DFT results

Crystal  Case  Method  Remark  Result
HF-mediated Si–N bond cleavage in the Si(OH)3-NHSiH3 cluster model of SiN_x in water  extra explicit waters: 3, etchant: 1 M, mechanism: associative  PBE0-D3(BJ)/SMD//B3LYP-D4  this method missed its lab check  Gibbs energy of the reactant complex relative to the separated reactants (25 °C) 13.9 kJ/mol; Gibbs energy of the first transition state relative to the separated reactants (Si-F forms, 25 °C) 49.4 kJ/mol; Gibbs energy of the intermediate relative to the separated reactants (adduct, 25 °C) -7.9 kJ/mol; Gibbs energy of the second transition state relative to the separated reactants (Si-N breaks, 25 °C) 3.5 kJ/mol; Gibbs energy of the product complex relative to the separated reactants (25 °C) -39.9 kJ/mol
Ge cluster model Ge(GeH3)3-GeH3 undergoing Ge-Ge oxidation by HO2⁻ in water  3 extra explicit H2O, [etchant] = 1 M, multistep oxidation pathway  PBE0-D3(BJ)/SMD//B3LYP-D4  this method missed its lab check  Gibbs energy of the reactant complex relative to the separated reactants (25 °C) 16.3 kJ/mol; Gibbs energy of the intermediate relative to the separated reactants (with the bond broken and nothing in its place, 25 °C) 69.7 kJ/mol; Gibbs energy of the second transition state relative to the separated reactants (Ge-O forms and O-O breaks, 25 °C) 107.4 kJ/mol; Gibbs energy of the product complex relative to the separated reactants (25 °C) -296.8 kJ/mol
the aqueous oxidation of the Ge-H bond of Ge(GeH3)2(OH)-H (a cluster model of germanium) by H2O2  3 further explicit waters, etchant at 1 mol/L, one-step oxidation  ωB97M-V/SMD//B3LYP-D4  this method missed its lab check  Gibbs energy of the reactant complex relative to the separated reactants (25 °C) 20.1 kJ/mol; Gibbs energy of the product complex relative to the separated reactants (25 °C) -366.8 kJ/mol
bond-cleaving attack of HF, accompanied by AcOH, on the Si–N bond of the Si3N4 cluster model SiF3-N(SiH3)2 in water  extra explicit H2O: 3, etchant: 1 mol/L, preassociated, mechanism: associative  r2SCAN-D4/SMD//B3LYP-D4  this method missed its lab check  Gibbs energy of the reactant complex relative to the separated reactants (25 °C) 22.5 kJ/mol; Gibbs energy of the first transition state relative to the separated reactants (Si-F forms and H transfer, 25 °C) 26.4 kJ/mol; Gibbs energy of the first intermediate relative to the separated reactants (adduct, 25 °C) -6.2 kJ/mol; Gibbs energy of the second transition state relative to the separated reactants (H transfer, 25 °C) 16.9 kJ/mol; Gibbs energy of the second intermediate relative to the separated reactants (adduct, 25 °C) 1.8 kJ/mol; Gibbs energy of the third transition state relative to the separated reactants (Si-O forms, 25 °C) 12.1 kJ/mol
the aqueous cleavage of the Ga-P bond of Ga(OH)2(H2O)-PH2 (a cluster model of GaP) by acid hydrolysis with H3O⁺  3 further explicit waters, etchant at 1 mol/L, hydrolysis  ωB97M-V/SMD//B3LYP-D4  this method missed its lab check; includes the metal's uptake of water; the metal may hold too few waters  Gibbs energy of the reactant complex relative to the separated reactants (25 °C) -13.9 kJ/mol; Gibbs energy of the first transition state relative to the separated reactants (H transfer, 25 °C) 53.6 kJ/mol; Gibbs energy of the intermediate relative to the separated reactants (with the bond whole and no new group other than water on the metal, 25 °C) 8.4 kJ/mol; Gibbs energy of the product complex relative to the separated reactants (25 °C) -10.7 kJ/mol
water-induced Si–O bond rupture in the HSQ model compound SiH2(OH)–OSiH3 in aqueous media  in neat water with 3 additional explicit waters, associative route  ωB97M-V/C-PCM//B3LYP-D4  this method missed its lab check  Gibbs energy of the reactant complex relative to the separated reactants (25 °C) 18.9 kJ/mol; Gibbs energy of the intermediate relative to the separated reactants (adduct, 25 °C) 91.3 kJ/mol; Gibbs energy of the product complex relative to the separated reactants (25 °C) 27.8 kJ/mol
water attack on the SiN_x model cluster Si(NHSiH3)(NH2)2-NHSiH3 in the aqueous phase with rupture of the Si–N bond  in neat water with 3 additional explicit waters, associative route  r2SCAN-D4/SMD//B3LYP-D4  this method missed its lab check  Gibbs energy of the reactant complex relative to the separated reactants (25 °C) 7.8 kJ/mol; Gibbs energy of the first transition state relative to the separated reactants (Si-O forms, 25 °C) 69.5 kJ/mol; Gibbs energy of the first intermediate relative to the separated reactants (adduct, 25 °C) -10.2 kJ/mol; Gibbs energy of the second transition state relative to the separated reactants (H transfer, 25 °C) 25.7 kJ/mol; Gibbs energy of the second intermediate relative to the separated reactants (adduct, 25 °C) 22.8 kJ/mol; Gibbs energy of the third intermediate relative to the separated reactants (adduct, 25 °C) 9.3 kJ/mol
aqueous etch step in which acetic acid breaks the Ga-O bond of the Ga2O3 model cluster Ga(OH)2(H2O)-OGa(OH)2(H2O)  1 M etchant, 3 more waters treated explicitly, bond from the metal to the incoming group forms first  LC-ωPBE-D3(BJ)/SMD//B3LYP-D4  this method missed its lab check; includes the metal's uptake of water; the metal may hold too few waters; forms with a further bridge, which can be much lower, were left out  Gibbs energy of the reactant complex relative to the separated reactants (25 °C) 4.0 kJ/mol; Gibbs energy of the first transition state relative to the separated reactants (Ga-O forms and H transfer, 25 °C) 8.1 kJ/mol; Gibbs energy of the intermediate relative to the separated reactants (with the bond whole and a new group other than water on the metal, 25 °C) -17.7 kJ/mol; Gibbs energy of the second transition state relative to the separated reactants (Ga-O breaks, 25 °C) 24.8 kJ/mol; Gibbs energy of the product complex relative to the separated reactants (25 °C) 3.2 kJ/mol